compound & symmetry & case & method & remark & result \\
\hline
InMoF6 & C2/m & - & r2SCAN+U+rVV10 & - & energy above hull 64 meV/atom; density 4.91 g/cm³ \\
β-nickel monoaluminide & - & dilute-limit S incorporation & DFT (r2SCAN) & it replaces Al; with a chemical potential of -1.14 eV for the replaced atom & heat of solution from its element 1.52 eV \\
Zr6RhTe2 & P-62m & dilute-limit Co incorporation & DFT (r2SCAN) & it replaces Rh; with a chemical potential of -2.0 eV for the replaced atom & heat of solution from its element -0.90 eV \\
zinc-blende InP & F-43m & vacancy of In next to a vacancy of P & hybrid DFT (HSE06) & shallow levels aren't counted & highest stable charge 1 e; lowest stable charge -2 e \\
InMoO4(10-12) surface & P-3m1 & top layer O, then O, from the bulk band edges & hybrid DFT (HSE06) & - & ionization energy 7.43 eV \\
β-divanadium nitride & P-31m & dilute point defect O(N) & DFT (r2SCAN) & with a chemical potential of -3.22 eV for the replaced atom & heat of solution from its element -4.05 eV \\
Ni9O10(2-21) surface & P-1 & top layer O, then Ni9O8, from the bulk band edges & r2SCAN+U & - & electron affinity 4.73 eV \\
Cs2CdSn3Se8 & P212121 & point defect Pr(Cd) & r2SCAN+rVV10 with HSE06 band edges & further charges may be stable & emission width at 300 K (hole capture at charge -1) 0.37 eV \\
Sr5CaAl2O8F2 & Fmm2 & point defect Mg(Al) & r2SCAN with HSE06 band edges & further charges may be stable & transition level above valence band (0/-1) 1.43 eV; transition level below conduction band (0/-1) 4.57 eV \\
4H-silicon carbide & P63mc & point defect Sr(Si), at (0, 0, 0), Wyckoff 2a & hybrid DFT (HSE06) & - & transition level above valence band (-1/-2) 1.81 eV; transition level below conduction band (-1/-2) 1.34 eV \\
monoclinic HfO2 & P21/c & Hf vacancy & hybrid DFT (HSE06) & the host may rearrange around v_Hf(-1) & net spin moment (charge -1) 1 μB \\
L12 FePt3 & Pm-3m & dilute Al solute & DFT (r2SCAN) & it replaces Fe & heat of solution at saturation -0.01 eV; change of volume 0.3 Å³ per solute atom \\
GaPSeS3 & P1 & point defect Fe(Ga) & r2SCAN with HSE06 band edges & further charges may be stable & transition level above valence band (+1/0) 0.21 eV; transition level below conduction band (+1/0) 2.92 eV; transition level above valence band (0/-1) 1.47 eV; transition level below conduction band (0/-1) 1.67 eV \\
Pd(SO4)2 & C2/m & (110) surface, ending in O over O and S, from the bulk band edges & hybrid DFT (HSE06) & - & electron affinity 7.02 eV \\
Hf2Pt3(101) surface & I4/mmm & top layer a half layer of Pt, then Pt and Hf & DFT (r2SCAN) & - & tensile surface stress averaged over directions 1.3 N/m \\
ordered Hf0.5Zr0.5O2 & Pc & (La(Zr) + Ga(Hf)) complex, ordered alloy phase & hybrid DFT (HSE06) & the host may rearrange around Ga_Hf–La_Zr(0) & transition level above valence band (0/-2) 1.49 eV; transition level below conduction band (0/-2) 4.10 eV \\
AsP5 & Cm & point defect H(i), defect formation energy minimized over growth conditions & r2SCAN+rVV10 with HSE06 band edges & - & formation energy with Fermi level in mid gap 1.58 eV \\
theta-alumina & C2/m & (Mg(Al) + Mg(Al)) complex & hybrid DFT (HSE06) & - & binding energy (positive if they attract) (Mg_Al(0) + Mg_Al(+1) → Mg_Al–Mg_Al(+1)) 0.31 eV; binding energy (positive if they attract) (Mg_Al(0) + Mg_Al(0) → Mg_Al–Mg_Al(0)) -0.01 eV; binding energy (positive if they attract) (Mg_Al(-1) + Mg_Al(0) → Mg_Al–Mg_Al(-1)) -0.14 eV; binding energy (positive if they attract) (Mg_Al(-1) + Mg_Al(-1) → Mg_Al–Mg_Al(-2)) -0.58 eV \\
BaLaAuTe3(010) surface & Cmcm & top layer Ba, then 2 Te & r2SCAN+rVV10 & - & tensile surface stress averaged over directions -0.3 N/m \\
orthorhombic calcium stannate & - & point defect F(O), 4c site (0.46, 0.25, 0.6), most favorable growth conditions for this defect & r2SCAN with HSE06 band edges & - & formation energy with Fermi level in mid gap -0.31 eV \\
ordered Cd0.5Zn0.5Se(11-3) surface & Cm & top layer CdZnSe2, then CdZnSe2, from the bulk band edges & hybrid DFT (HSE06) & - & ionization energy 6.24 eV \\
ordered Mg0.75Hg0.25Te & P-43m & point defect Ni(Mg) & hybrid DFT (HSE06) & - & transition level above valence band (0/-1) 1.49 eV; transition level below conduction band (0/-1) 0.50 eV \\
SrZr0.5Ru0.5O3 & Pnma & randomly mixed alloy & DFT (r2SCAN) & - & formation energy -2.82 eV per atom \\
RbNa2BO3 & Pmmn & point defect V(B) & r2SCAN with HSE06 band edges & further charges may be stable & unpaired electrons (charge -1) 2; unpaired electrons (charge -2) 1; unpaired electrons (charge -3) 0.00 \\